Task: estimate the ωB97M-V//ωB97X-D3(BJ) result for gaseous MoMeCl⁻ (sextet, anion of: chloro(methyl)molybdenum).
Answer: electronic energy of the quartet relative to the sextet 0.45 eV

Task: estimate the PBE0-D3(BJ)//ωB97X-D3(BJ) result for gaseous Re(NMe2)⁺ (sextet, cation of: (dimethylamido)rhenium) (remark: a ground state's spin is unsure).
Answer: electronic energy of the quartet relative to the sextet 0.32 eV

Task: estimate the ωB97M-V//ωB97X-D3(BJ) result for gaseous FeCl2(CO)3⁺ (sextet, cation of: tricarbonyldichloroiron) (remark: a ground state's spin is unsure).
Answer: electronic energy of the quartet relative to the sextet 0.08 eV

Q: What does ωB97M-V//ωB97X-D3(BJ) give for gaseous Fe(acac)2⁺ (sextet, cation of: bis(acetylacetonato)iron)?
A: The electronic energy of the quartet relative to the sextet is 0.29 eV.

Task: estimate the PBE0-D3(BJ)//ωB97X-D3(BJ) result for gaseous NbCl⁻ (sextet, anion of: niobium monochloride) (remark: a ground state's spin is unsure).
Answer: electronic energy of the quartet relative to the sextet 0.29 eV

Task: estimate the r2SCAN-D4//ωB97X-D3(BJ) result for gaseous Fe(OAc)2⁺ (sextet, cation of: bis(acetato)iron).
Answer: electronic energy of the quartet relative to the sextet 0.12 eV

Task: estimate the B2GP-PLYP-D3(BJ)//ωB97X-D3(BJ) result for gaseous CrO⁻ (sextet, anion of: chromium monoxide) (remark: a ground state's spin is unsure).
Answer: electronic energy of the quartet relative to the sextet 0.05 eV

Task: estimate the r2SCAN-D4//ωB97X-D3(BJ) result for gaseous Mo(PF3)2⁺ (sextet, cation of: bis(trifluorophosphine)molybdenum) (remark: a ground state's spin is unsure).
Answer: electronic energy of the quartet relative to the sextet 0.09 eV

Task: estimate the ωB97M-V//ωB97X-D3(BJ) result for gaseous MnI(CO)4⁺ (sextet, cation of: tetracarbonyliodomanganese) (remark: a ground state's spin is unsure).
Answer: electronic energy of the quartet relative to the sextet 0.46 eV

Q: What does B2GP-PLYP-D3(BJ)//ωB97X-D3(BJ) give for gaseous NbI⁻ (sextet, anion of: niobium monoiodide) (remark: a ground state's spin is unsure)?
A: The electronic energy of the quartet relative to the sextet is 0.15 eV.

Q: What does PBE0-D3(BJ)//ωB97X-D3(BJ) give for gaseous Cr(CO)3⁻ (sextet, anion of: tricarbonylchromium) (remark: the quartet is spin-contaminated, so the true gap may differ much; a ground state's spin is unsure)?
A: The electronic energy of the quartet relative to the sextet is 0.17 eV.

Task: estimate the ωB97M-V//ωB97X-D3(BJ) result for gaseous OsS⁺ (sextet, cation of: osmium monosulfide) (remark: a ground state's spin is unsure).
Answer: electronic energy of the quartet relative to the sextet 0.13 eV

Task: estimate the r2SCAN-D4//ωB97X-D3(BJ) result for gaseous MoHF⁻ (sextet, anion of: fluorohydridomolybdenum).
Answer: electronic energy of the quartet relative to the sextet 0.68 eV

Task: estimate the B2GP-PLYP-D3(BJ)//ωB97X-D3(BJ) result for gaseous FeBr2⁺ (sextet, cation of: iron dibromide) (remark: the quartet is spin-contaminated, so the true gap may differ much).
Answer: electronic energy of the quartet relative to the sextet 0.72 eV

Q: What does PBE0-D3(BJ)//ωB97X-D3(BJ) give for gaseous Mo(NMe2) (name: (dimethylamido)molybdenum)?
A: The electronic energy of the quartet relative to the sextet is 0.78 eV.

Q: What does ωB97M-V//ωB97X-D3(BJ) give for gaseous MnMe(CO)3⁺ (sextet, cation of: tricarbonyl(methyl)manganese) (remark: a ground state's spin is unsure)?
A: The electronic energy of the quartet relative to the sextet is 0.42 eV.